SiH4 adsorbed on fluorinated monoclinic HfO2(001), with 7.6 bridging F per nm² (coverage 0.95 per nm², intact) was studied in RPBE-D3//r2SCAN+rVV10 (remark: not checked against measurements; one of several forms of this termination; the surface is metastable, as it has a lower form), where its E_slab+ads − E_slab − E_ads,free equals -0.33 eV. SiMe3(NEt2) adsorbed on amorphous SiO2 with 4.1 F per nm² (coverage 0.69 per nm², intact) was studied in r2SCAN+rVV10 (remark: not checked against measurements; one small patch, and a learned potential made the glass; the surface is metastable, as it has a lower form), where its E_slab+ads − E_slab − E_ads,free equals -0.65 eV. Within ωB97M-V//r2SCAN+rVV10, HCOOH on CH3-terminated Si(111), all top-layer Si dangling bonds capped by CH3 (molecular adsorption, coverage 0.87 nm⁻²) (remark: not checked against measurements) is found to have an E_slab+ads − E_slab − E_ads,free of -0.22 eV. aniline adsorbed on amorphous Al2O3 with 7.2 OH per nm² (molecular adsorption, coverage 0.90 nm⁻²) was studied in r2SCAN+rVV10 (remark: not checked against measurements; one small patch, and a learned potential made the glass; the surface is metastable, as it has a lower form), where its E_slab+ads − E_slab − E_ads,free equals -1.44 eV. TiCl4 adsorbed on fluorinated monoclinic ZrO2(-111), with 18.0 F per nm² (coverage 0.75 per nm², intact) was studied in rev-vdW-DF2//r2SCAN+rVV10 (remark: not checked against measurements; partly dissociated, with a bond stretched by over 18%; the surface is metastable, as it has a lower form; a bond of the surface opens), where its E_slab+ads − E_slab − E_ads,free equals -0.66 eV. Within rev-vdW-DF2//r2SCAN+rVV10, NF3 adsorbed on hydroxylated bixbyite Y2O3(111), with 3.1 bridging OH per nm² (coverage 0.52 per nm², intact) (remark: not checked against measurements; at best metastable, as a reacted form is lower in r2SCAN+rVV10) is found to have an E_slab+ads − E_slab − E_ads,free of -0.30 eV. Within RPBE-D3//r2SCAN+rVV10, MeOH adsorbed on Si0.5Ge0.5(100)-(2×1), with one H on each dimer atom (molecular adsorption, coverage 0.82 nm⁻²) (remark: not checked against measurements; one random arrangement of the alloy) is found to have an E_slab+ads − E_slab − E_ads,free of -0.23 eV. HfBr4 on an otherwise clean Ru(0001) surface (molecular adsorption, coverage 0.99 nm⁻²) was studied in vdW-DF2 (remark: the same calculation in r2SCAN+rVV10 missed its lab check), where its E_slab+ads − E_slab − E_ads,free equals -1.64 eV. Within HSE06-D3//r2SCAN+rVV10, RuCpEt(CO)2 adsorbed on bare monoclinic WO3(001) (coverage 0.92 per nm², intact) (remark: not checked against measurements) is found to have an E_slab+ads − E_slab − E_ads,free of -1.04 eV. Within RPBE-D3//r2SCAN+rVV10, adsorption structure of SiH4 on bare, non-hydroxylated β-Si3N4(10-10) (molecular adsorption, coverage 0.76 nm⁻²) (remark: not checked against measurements; at best metastable, as a reacted form is lower in r2SCAN+rVV10) is found to have an E_slab+ads − E_slab − E_ads,free of -0.57 eV. Within rev-vdW-DF2//r2SCAN+rVV10, AlMe2Cl adsorbed on AlN(10-10), with one OH on each top Al and one H on each top N (molecular adsorption, coverage 1.08 nm⁻²) (remark: not checked against measurements; counts from the monomer, though the vapour can be largely dimers; the surface is metastable, as it has a lower form) is found to have an E_slab+ads − E_slab − E_ads,free of -1.57 eV. MeNH2 adsorbed on bare Cu(111) (molecular adsorption, coverage 1.14 nm⁻²) was studied in vdW-DF2 (remark: the same calculation in r2SCAN+rVV10 missed its lab check), where its E_slab+ads − E_slab − E_ads,free equals -0.62 eV. Within r2SCAN+rVV10, H2S adsorbed on fluorinated rutile SnO2(110), with 4.7 terminal F and 4.7 bridging F per nm² (coverage 0.78 per nm², intact) (remark: not checked against measurements; depends on the slab's thickness) is found to have an E_slab+ads − E_slab − E_ads,free of -0.50 eV. Within rev-vdW-DF2//r2SCAN+rVV10, H2S adsorbed on bare hexagonal La2O3(0001) (coverage 0.83 per nm², intact) (remark: not checked against measurements; at best metastable, as a reacted form is lower in r2SCAN+rVV10) is found to have an E_slab+ads − E_slab − E_ads,free of -0.37 eV. Within r2SCAN+rVV10, Ru(EtCp)2 adsorbed on Ge(100)-(2×1), with one H on each dimer atom (molecular adsorption, coverage 0.78 nm⁻²) (remark: not checked against measurements) is found to have an E_slab+ads − E_slab − E_ads,free of -0.64 eV. Within ωB97M-V//r2SCAN+rVV10, HCOOH adsorbed on a free monolayer of MoS2 (coverage 0.72 per nm², intact) (remark: not checked against measurements) is found to have an E_slab+ads − E_slab − E_ads,free of -0.25 eV. Within rev-vdW-DF2//r2SCAN+rVV10, NO adsorbed on fluorinated rutile TiO2(110) with 5.2 terminal and 5.2 bridging F per nm² (molecular adsorption, coverage 0.87 nm⁻²) (remark: not checked against measurements; the gap nearly closes, so it's sensitive to the cell and method; depends on the slab's thickness; the surface is metastable, as it has a lower form) is found to have an E_slab+ads − E_slab − E_ads,free of -0.52 eV. Within rev-vdW-DF2//r2SCAN+rVV10, GaN(0001) with NH2 on three of every four top Ga atoms and NH3 on the fourth, with adsorbed CF2 (molecular adsorption, coverage 0.95 nm⁻²) (remark: not checked against measurements; the slab has an unscreened polarization field; at best metastable, as a reacted form is lower in r2SCAN+rVV10) is found to have an E_slab+ads − E_slab − E_ads,free of -0.64 eV. Within RPBE//rev-vdW-DF2, HN(CH3)2_ads on molybdenum (111) (remark: the same calculation in rev-vdW-DF2 missed its lab check) is found to have a chemisorption or physisorption energy (negative if bound) of -0.62 eV and a formation energy relative to CH4(g), NH3(g) and H2(g) of 1.58 eV. Within optB88-vdW//rev-vdW-DF2, NH3 on Rh(111) with 3.0 preadsorbed CH2CHCH2 per nm² (slab area 1.01 × 10⁻¹⁴ cm² per cell) (remark: the same calculation in rev-vdW-DF2 missed its lab check on clean surfaces) is found to have a chemisorption or physisorption energy (negative if bound) of -0.77 eV and a coverage-induced change in adsorption energy from the clean surface (positive if weaker) of 0.36 eV. SiMe3(NMe2) adsorbed on fluorinated wurtzite ZnO(10-10), with 11.9 F per nm² (molecular adsorption, coverage 0.75 nm⁻²) was studied in ωB97M-V//r2SCAN+rVV10 (remark: not checked against measurements; the surface is metastable, as it has a lower form; a bond of the surface opens), where its E_slab+ads − E_slab − E_ads,free equals -1.61 eV.